Calculations on the (211) surface of Mg3Pt3Ge4 [Im-3m] with DFT (r2SCAN) yield a work function Φ of 4.0 eV.
Calculations on the (30-32) surface of DyPtIn [P-62m] with DFT (r2SCAN) yield a work function Φ of 3.8 eV.
Calculations on the (001) face of NbGeSb [#129] with r2SCAN+rVV10 yield a work function Φ of 5.0 eV.
Calculations on the (110) face of ScSbTe [#129] with r2SCAN+rVV10 yield a work function Φ of 4.5 eV.